gallium zinc oxide (amorphous, 1 Ga per 5 Zn), Zn atom (bonded to 4 O; 2.88 Å from the defect) at interstitial H (charge +1; as a hydroxyl; nearest metals Zn at 2.4 Å, Zn at 2.5 Å, Zn at 2.5 Å, Zn at 2.6 Å and Zn at 2.6 Å) / r2SCAN (remark: such values missed their lab check; a learned potential made the glass) / ⁶⁷Zn quadrupole coupling constant (C_Q) 14.8 MHz / asymmetry parameter η of the electric field gradient tensor 0.63